DFT results

formula & symmetry & system & measured & theory & remark & result \\
\hline
ScPO4 & Cmmm, no. 65 & - & ScPO4 (tetragonal, I41/amd): density = 3.7 g/cm³ & r2SCAN & - & calculated density 4.048 g/cm^3; mean NN distance 1.760 angstrom; a-axis length 6.209 angstrom; unit-cell parameter b 6.590 angstrom; cell length c 2.805 angstrom; mean bond length between the P site and its 6 nearest neighbours 1.751 angstrom \\
Heusler GdPd2In & - & -1% biaxial strain in the (001) plane & - & PBEsol & - & calculated density 10.63 g/cm^3; mean NN distance 2.909 angstrom; minimum first-shell distance around In 2.909 angstrom; longest In–X distance (X = first-shell neighbor) 2.909 angstrom; strain along the (001) plane normal 1.421 % \\
Cd2ZrO4 & Pbam, no. 55 & - & - & r2SCAN & - & calculated density 6.907 g/cm^3; mean NN distance 2.146 angstrom; a-axis length 5.531 angstrom; unit-cell parameter b 10.21 angstrom; cell length c 3.235 angstrom; mean bond length between the Cd site and its 6 nearest neighbours 2.368 angstrom \\
KInCl4 & I41/a, no. 88 & - & - & r2SCAN & - & calculated density 2.713 g/cm^3; mean NN distance 2.525 angstrom; a-axis length 6.900 angstrom; cell length c 15.21 angstrom; average distance between In and its 4 nearest neighbours 2.388 angstrom \\
Hf2WIn & P4/mmm, no. 123 & - & - & r2SCAN & - & calculated density 13.63 g/cm^3; mean NN distance 2.918 angstrom; a-axis length 3.448 angstrom; cell length c 6.716 angstrom; mean bond length between the W site and its 8 nearest neighbours 2.873 angstrom \\
YMn2Ga2 & I4/mmm, no. 139 & - & - & r2SCAN & not the ground state & calculated density 6.011 g/cm^3; mean NN distance 2.647 angstrom; a-axis length 4.080 angstrom; cell length c 11.23 angstrom; mean bond length between the Ga site and its 5 nearest neighbours 2.554 angstrom \\
Ag4Au2TaNbS8 & P-4m2, no. 115 & - & - & r2SCAN & - & calculated density 5.162 g/cm^3; mean NN distance 2.412 angstrom; a-axis length 8.613 angstrom; cell length c 5.880 angstrom; average distance between Ag and its 4 nearest neighbours 2.546 angstrom; average distance between Au and its 4 nearest neighbours 2.502 angstrom \\
Ag4Cd2Si2Se7S & Pm & - & - & HSE06 & - & calculated density 5.279 g/cm^3; mean NN distance 2.386 angstrom; a-axis length 6.855 angstrom; unit-cell parameter b 8.080 angstrom; cell length c 7.368 angstrom; lattice parameter β (conventional cell) 90.13 ° \\
ZrMo5 & P4/mmm, no. 123 & - & - & PBEsol & - & calculated density 9.769 g/cm^3; mean NN distance 2.729 angstrom; a-axis length 3.165 angstrom; cell length c 9.686 angstrom; mean bond length between the Zr site and its 12 nearest neighbours 2.957 angstrom \\
Cr4Mg & I4/m, no. 87 & - & - & r2SCAN & - & calculated density 6.183 g/cm^3; mean NN distance 2.496 angstrom; a-axis length 6.621 angstrom; cell length c 2.847 angstrom; mean bond length between the Mg site and its 14 nearest neighbours 2.735 angstrom \\
RbNa2SbSeS3 & Cm, no. 8 & - & - & r2SCAN & - & calculated density 3.061 g/cm^3; mean NN distance 2.606 angstrom; a-axis length 8.607 angstrom; unit-cell parameter b 10.10 angstrom; cell length c 6.821 angstrom; lattice parameter β (conventional cell) 128.4 ° \\
PdPtGeSi & Pmc21 & - & - & r2SCAN & - & calculated density 10.67 g/cm^3; mean NN distance 2.435 angstrom; a-axis length 3.600 angstrom; unit-cell parameter b 6.122 angstrom; cell length c 5.682 angstrom; mean bond length between the Pd site and its 10 nearest neighbours 2.704 angstrom \\
Re2MoS5Te & P3m1, no. 156 & - & - & rVV10 & - & calculated density 7.141 g/cm^3; mean NN distance 2.467 angstrom; a-axis length 3.272 angstrom; cell length c 18.97 angstrom; mean bond length between the Re site and its 6 nearest neighbours 2.516 angstrom \\
Hf2V3Cr & R-3m, no. 166 & - & - & r2SCAN & - & calculated density 9.871 g/cm^3; mean NN distance 2.608 angstrom; a-axis length 5.281 angstrom; cell length c 11.74 angstrom; mean bond length between the Hf site and its 16 nearest neighbours 3.036 angstrom \\
KGaSe2 & I-42d, no. 122 & - & - & r2SCAN & - & calculated density 3.836 g/cm^3; mean NN distance 2.628 angstrom; a-axis length 7.273 angstrom; cell length c 8.732 angstrom; mean bond length between the K site and its 4 nearest neighbours 3.261 angstrom \\
Sb3S2 & R-3m, no. 166 & - & - & r2SCAN & - & calculated density 5.406 g/cm^3; mean NN distance 2.793 angstrom; a-axis length 4.031 angstrom; cell length c 28.12 angstrom; mean bond length between the S site and its 6 nearest neighbours 3.047 angstrom \\
Ga8Sb7P & F-43m, no. 216 & - & - & r2SCAN & - & calculated density 5.401 g/cm^3; mean NN distance 2.573 angstrom; a-axis length 12.10 angstrom; average distance between P and its 4 nearest neighbours 2.470 angstrom; average distance between Sb and its 4 nearest neighbours 2.643 angstrom \\
SrAuAs & P63/mmc, no. 194 & - & - & r2SCAN & - & calculated density 8.028 g/cm^3; mean NN distance 2.846 angstrom; a-axis length 4.489 angstrom; cell length c 8.522 angstrom; mean bond length between the Au site and its 3 nearest neighbours 2.592 angstrom \\
Zr3TiAg4In4 & P-43m, no. 215 & - & - & HSE06 & - & calculated density 7.585 g/cm^3; mean NN distance 2.767 angstrom; a-axis length 6.426 angstrom; average distance between Zr and its 4 nearest neighbours 2.800 angstrom; average distance between Ti and its 4 nearest neighbours 2.733 angstrom \\
Au2AgZn & R-3m, no. 166 & - & - & PBEsol & - & calculated density 14.52 g/cm^3; mean NN distance 2.740 angstrom; a-axis length 2.894 angstrom; cell length c 26.82 angstrom; mean bond length between the Zn site and its 12 nearest neighbours 2.791 angstrom \\
Hf2InN2 & P2/m & - & - & rVV10 & - & calculated density 9.777 g/cm^3; mean NN distance 2.296 angstrom; a-axis length 5.422 angstrom; unit-cell parameter b 3.252 angstrom; cell length c 9.627 angstrom; lattice parameter β (conventional cell) 90.16 ° \\
Ba3CaFe2Se9 & P3m1, no. 156 & - & - & PBEsol & not the ground state & calculated density 5.292 g/cm^3; mean NN distance 2.615 angstrom; a-axis length 6.644 angstrom; cell length c 10.46 angstrom; mean distance between the Se site and its first-shell neighbors 2.483 angstrom \\
Hf2SnSSe5 & P3m1, no. 156 & - & - & r2SCAN+D3(BJ) & - & calculated density 6.625 g/cm^3; mean NN distance 2.652 angstrom; a-axis length 3.753 angstrom; cell length c 18.54 angstrom; mean bond length between the Sn site and its 6 nearest neighbours 2.691 angstrom \\
Hg4SSeTe2 & R3m, no. 160 & - & - & r2SCAN & - & calculated density 7.690 g/cm^3; mean NN distance 2.692 angstrom; a-axis length 4.469 angstrom; cell length c 43.77 angstrom; mean bond length between the Hg site and its 4 nearest neighbours 2.740 angstrom \\